First-principles data

compound	symmetry	method	result
CaNiSi	P4/nmm	r²SCAN	density of states within about 0.2 eV of the Fermi level 0.622 states/eV per atom
AlGa3O4F4	P-6m2	GGA-PBEsol	bulk modulus 161 GPa